Calculated properties

| formula | system | theory | remark | result |
|---|---|---|---|---|
| amorphous phase of In-Ga-Zn-O with 1:3:6 cation stoichiometry | Zn atom (bonded to 4 O; 1.98 Å from the defect) at an O vacancy (charge +2; the missing O was bonded to 1 In and 3 Zn; nearest metals Zn at 2.0 Å, Zn at 2.0 Å, In at 2.4 Å, Zn at 2.5 Å and Zn at 2.9 Å) | HSE06 on r²SCAN geometries | such values missed their lab check; a learned potential made the glass | quadrupole coupling C_Q of ⁶⁷Zn 26.8 MHz |
| amorphous In-Zn oxide (In:Zn = 1:5) | Zn atom (bonded to 4 O; 3.32 Å from the defect) at an O vacancy (charge +2; the missing O was bonded to 4 Zn; nearest metals Zn at 1.9 Å, Zn at 2.2 Å, Zn at 2.5 Å, Zn at 2.5 Å and Zn at 3.3 Å) | LAK on r²SCAN geometries | such values missed their lab check; a learned potential made the glass | quadrupole coupling C_Q of ⁶⁷Zn -7.7 MHz |
| amorphous phase of In-Ga-Zn-O with 2:1:3 cation stoichiometry | Zn atom (bonded to 4 O; 3.64 Å from the defect) at interstitial H (charge -1; as a hydroxyl; nearest metals Zn at 2.4 Å, Ga at 2.4 Å, In at 2.6 Å, In at 2.8 Å and Zn at 3.0 Å) | HSE06 on r²SCAN geometries | such values missed their lab check; a learned potential made the glass; metals trap two of the electrons, and in HSE06 such forms are almost never as stable as charge +1; the sign means little, as η is near 1 | quadrupole coupling C_Q of ⁶⁷Zn -21.0 MHz |
| indium zinc oxide (amorphous, 1 In per 1 Zn) | Zn atom (with a share of the trapped electrons; neighbours O at 1.95, 1.98 and 2.06 Å; nearest metal In at 2.75 Å; 2.77 Å from the defect) at interstitial H (charge -1; as a hydroxyl; nearest metals Zn at 2.4 Å, Zn at 2.5 Å, Zn at 2.8 Å, Zn at 2.8 Å and Zn at 2.8 Å) | HSE06 on r²SCAN geometries | such values missed their lab check; a learned potential made the glass; it may ionize in a larger cell; metals trap two of the electrons, and in HSE06 such forms are almost never as stable as charge +1 | quadrupole coupling C_Q of ⁶⁷Zn 29.6 MHz; field-gradient asymmetry η 0.14 |
| amorphous phase of In-Ga-Zn-O with 2:3:1 cation stoichiometry | Zn atom (bonded to 4 O; to 5 O without the defect; 3.74 Å from the defect) at interstitial H (charge -1; as a hydroxyl; nearest metals In at 2.6 Å, Ga at 2.8 Å, In at 2.9 Å, Ga at 3.0 Å and In at 3.1 Å) | r²SCAN | such values missed their lab check; a learned potential made the glass; metals trap two of the electrons, and in HSE06 such forms are almost never as stable as charge +1; includes a lasting rearrangement of the glass | quadrupole coupling C_Q of ⁶⁷Zn 35.9 MHz; field-gradient asymmetry η 0.30 |
| indium zinc oxide (amorphous, 1 In per 2 Zn) | Zn atom (neighbours O at 1.95, 1.96, 1.98 and 1.99 Å; nearest metal Zn at 2.81 Å; 2.31 Å from the defect) at interstitial H (charge +1; as a hydroxyl; nearest metals Zn at 2.3 Å, Zn at 2.4 Å, Zn at 2.6 Å, Zn at 2.6 Å and Zn at 2.6 Å) | r²SCAN | such values missed their lab check; a learned potential made the glass | quadrupole coupling C_Q of ⁶⁷Zn 28.5 MHz; field-gradient asymmetry η 0.11 |
| amorphous phase of In-Ga-Zn-O with 3:1:2 cation stoichiometry | Zn atom (bonded to 5 O; 3.79 Å from the defect) at an O vacancy holding one H (charge +1; as H on metal; the missing O was bonded to 3 In and 1 Ga; nearest metals Ga at 1.9 Å, In at 2.2 Å, In at 2.3 Å, In at 2.7 Å and Zn at 3.0 Å) | HSE06 on r²SCAN geometries | such values missed their lab check; a learned potential made the glass; the sign means little, as η is near 1 | quadrupole coupling C_Q of ⁶⁷Zn -15.2 MHz |
| amorphous In-Zn oxide (In:Zn = 1:3) | Zn atom (bonded to 5 O; 2.92 Å from the defect) at interstitial H (charge -1; as a hydroxyl; nearest metals Zn at 2.4 Å, Zn at 2.9 Å, In at 2.9 Å, Zn at 2.9 Å and In at 3.0 Å) | LAK on r²SCAN geometries | such values missed their lab check; a learned potential made the glass; it may ionize in a larger cell; metals trap two of the electrons, and in HSE06 such forms are almost never as stable as charge +1; includes a lasting rearrangement of the glass | quadrupole coupling C_Q of ⁶⁷Zn 20.9 MHz |
| amorphous phase of InGaZnO₄ (3 K/ps quench) | Zn atom (bonded to 4 O; 3.62 Å from the defect) at an O vacancy with one H 2.2 Å away (charge -1; as H on metal; the missing O was bonded to 2 Ga and 1 Zn; the metals nearest to the vacant site are Ga at 1.6 Å, Ga at 1.6 Å, Zn at 2.1 Å, Ga at 3.2 Å and Zn at 3.4 Å) | HSE06 on r²SCAN geometries | such values missed their lab check; a learned potential made the glass; metals trap two of the electrons, and in HSE06 such forms are almost never as stable as charge +1 | quadrupole coupling C_Q of ⁶⁷Zn 13.9 MHz |
| gallium zinc oxide (amorphous, 2 Ga per 1 Zn) | Zn atom (bonded to 5 O; to 6 O without the defect; 3.60 Å from the defect) at an O vacancy holding one H (charge +1; as H on metal; the missing O was bonded to 3 Ga; nearest metals Ga at 1.7 Å, Ga at 2.1 Å, Ga at 3.0 Å, Ga at 3.0 Å and Zn at 3.1 Å) | r²SCAN | such values missed their lab check; a learned potential made the glass | quadrupole coupling C_Q of ⁶⁷Zn 18.3 MHz; field-gradient asymmetry η 0.70 |
| gallium zinc oxide (amorphous, 1 Ga per 1 Zn) | Zn atom (bonded to 4 O; 3.61 Å from the defect) at interstitial H (charge -1; as a hydroxyl; nearest metals Zn at 2.3 Å, Zn at 2.5 Å, Zn at 2.6 Å, Zn at 2.6 Å and Ga at 2.8 Å) | HSE06 on r²SCAN geometries | such values missed their lab check; a learned potential made the glass; metals trap two of the electrons | quadrupole coupling C_Q of ⁶⁷Zn 20.5 MHz |
| amorphous phase of In-Ga-Zn-O with 1:3:2 cation stoichiometry | Zn atom (bonded to 4 O and 1 H; to 5 O without the defect; 1.96 Å from the defect) at interstitial H (charge -1; as H on metal; nearest metals In at 1.9 Å, Ga at 1.9 Å, Zn at 2.0 Å, Ga at 3.1 Å and Ga at 3.3 Å) | HSE06 on r²SCAN geometries | such values missed their lab check; a learned potential made the glass; usually not the lowest form at this charge | quadrupole coupling C_Q of ⁶⁷Zn 18.8 MHz |
| gallium zinc oxide (amorphous, 1 Ga per 5 Zn) | Zn atom (bonded to 3 O; to 4 O without the defect; 1.51 Å from the defect) at an O vacancy (charge 0; the missing O was bonded to 4 Zn; nearest metals Zn at 1.5 Å, Zn at 1.8 Å, Zn at 1.9 Å, Zn at 2.5 Å and Zn at 3.3 Å) | LAK on r²SCAN geometries | such values missed their lab check; a learned potential made the glass | quadrupole coupling C_Q of ⁶⁷Zn -16.0 MHz |
| amorphous In-Ga-Zn oxide (In:Ga:Zn = 5:1:6) | Zn atom (bonded to 4 O; 3.77 Å from the defect) at an O vacancy holding two H (charge +2; as one H on metal and a hydroxyl; the missing O was bonded to 4 Zn; nearest metals Zn at 1.9 Å, Zn at 1.9 Å, Zn at 2.0 Å, Zn at 2.0 Å and Ga at 3.6 Å) | HSE06 on r²SCAN geometries | such values missed their lab check; a learned potential made the glass | quadrupole coupling C_Q of ⁶⁷Zn 9.7 MHz |
| amorphous In-Ga-Zn oxide (In:Ga:Zn = 1:4:1) | Zn atom (bonded to 5 O; to 4 O without the defect; 3.07 Å from the defect) at interstitial H (charge -1; as a hydroxyl; nearest metals Ga at 2.4 Å, Ga at 2.6 Å, Zn at 2.7 Å, Ga at 2.8 Å and In at 3.0 Å) | r²SCAN | such values missed their lab check; a learned potential made the glass; it may ionize in a larger cell; metals trap two of the electrons, and in HSE06 such forms are almost never as stable as charge +1 | quadrupole coupling C_Q of ⁶⁷Zn 39.3 MHz; field-gradient asymmetry η 0.16 |
| amorphous phase of In-Ga-Zn-O with 1:1:4 cation stoichiometry | Zn atom (with a share of the trapped electrons; neighbours O at 1.95, 2.00 and 2.15 Å; nearest metal In at 2.72 Å; 1.75 Å from the defect) at an O vacancy (charge 0; the missing O was bonded to 2 In and 2 Zn; nearest metals In at 1.5 Å, Zn at 1.8 Å, Zn at 2.2 Å, Ga at 3.0 Å and In at 3.1 Å) | LAK on r²SCAN geometries | such values missed their lab check; a learned potential made the glass | quadrupole coupling C_Q of ⁶⁷Zn 17.5 MHz; field-gradient asymmetry η 0.04 |